Simulation summary

| Compound | Symmetry | Method | Lowest zone-centre optic mode frequency (negative when imaginary) [cm⁻¹] |
|---|---|---|---|
| CaLiSn | I4/mmm | HSE06 | 67.45 |